Calculated properties

tetragonal AlGaMgS$_4$ (space group #82) by DFT-r2SCAN → mean Bader charge (Mg) 1.68 e, mean Bader charge (Ga) 1.34 e, mean Bader charge (Al) 2.34 e, mean Bader charge (S) -1.34 e